Simulation summary

When EuPtAl [Pnma, orthorhombic] is calculated with DFT (r2SCAN), the bulk modulus is 87 GPa.
We ran DFT (r2SCAN) on GdZnI5 [C2/c, monoclinic] and found that its density is 4.51 g/cm³, its energy above competing phases is 57 meV/atom and its cohesive energy is 2.86 eV/atom.
When vacancy-ordered double perovskite cesium hexaiodostannate(IV) is calculated with DFT (PBE), the calculated least direct gap is 0.26 eV.
We ran DFT (r2SCAN) on Cu2Cr3SbS8 [R-3m, rhombohedral] and found that its largest atomic moment is 2.73 μB, its magnetisation is 0.00 T, its size of the spin polarisation at Fermi level is 0.0 % and its lead of parallel spins over the best other order is -17 meV per magnetic atom.